DFT results

## AlAu4Y5 (110) surface (No. 123), 7.5 Å film
GAM results
remark: doubtful
density of states within about 0.2 eV of the Fermi level: 0.970 states/eV per atom

## Mo6PtAg (Pm-3)
BEEF-vdW results
density of states within about 0.4 eV of the Fermi level: 0.974 states/eV per atom

## NiPd3Au3In2 (Cm)
HSEsol results
density of states within about 0.4 eV of the Fermi level: 0.283 states/eV per atom
energy of mixing from Pd4Au3In2 and Ni4Au3In2 in the C2/m structure: 16.21 meV/atom

## AlIn5 (No. 69), Al(In)^{×} center (10-fold site), 24-atom cell
r²SCAN+rVV10 results
density of states within about 0.4 eV of the Fermi level: 0.423 states/eV per atom